{"formula": "T′-La2CuO4", "sg": "I4/mmm", "case": "-1.5% biaxial strain in the (100) plane", "xc": "CHGNet 0.3.0 (machine-learned potential)", "lowest Γ-point phonon frequency excluding acoustic modes (imaginary reported as negative) [1/cm]": 97.18}
{"formula": "TiHfPb2O6", "sg": "Imm2, No. 44", "case": "at a pressure of 4 GPa", "xc": "SevenNet-l3i5+D3(BJ) (machine-learned potential)", "lowest Γ-point phonon frequency excluding acoustic modes (imaginary reported as negative) [1/cm]": 32.28}
{"formula": "In2Ga3As4Sb", "sg": "R3m", "case": "+2% biaxial strain in the (0001) plane, other dimensions held", "xc": "GGA-PBEsol", "lowest Γ-point phonon frequency excluding acoustic modes (imaginary reported as negative) [1/cm]": 29.92}
{"formula": "Fe9Ge", "sg": "C2/m, No. 12", "case": "at a pressure of 20 GPa", "xc": "PET-OMat-S (machine-learned potential)", "lowest Γ-point phonon frequency excluding acoustic modes (imaginary reported as negative) [1/cm]": 160.6}
{"formula": "Ni3In", "sg": "P63/mmc", "xc": "HSE06 hybrid DFT", "remark": "doubtful", "lowest Γ-point phonon frequency excluding acoustic modes (imaginary reported as negative) [1/cm]": -150.7}
{"formula": "ordered HgSe0.5Te0.5", "sg": "R3m, No. 160", "case": "+3% (11-20) biaxial strain", "xc": "PET-OMat-S (machine-learned potential)", "lowest Γ-point phonon frequency excluding acoustic modes (imaginary reported as negative) [1/cm]": 18.20}
{"formula": "YMg3", "sg": "Pm-3m, No. 221", "xc": "WC", "lowest Γ-point phonon frequency excluding acoustic modes (imaginary reported as negative) [1/cm]": 166.4}
{"formula": "wurtzite CdS", "sg": "P63mc, No. 186", "case": "-2% axial strain in the [0001] direction", "xc": "GGA-PBEsol", "lowest Γ-point phonon frequency excluding acoustic modes (imaginary reported as negative) [1/cm]": 40.85}